Brittle cleavage along a (0001) sheet of Sn solutes occupying Ru lattice sites in Ru (#194) (Sn coverage 3.95 atoms nm⁻² or 1 per 4 primitive 1×1 cells, no net cell charge, cleavage through a 2.13 Å interlayer gap) was studied in DFT (r2SCAN) (remark: this method missed its lab check; r2SCAN probably overstates the clean faces' magnetism), where its change in the relaxed work of separation per Sn atom (its segregation energy from the crystal to the new surface, negative if it embrittles) equals -2.29 eV and its relative change in the relaxed work of separation (from the pure crystal's) equals -25.2 %.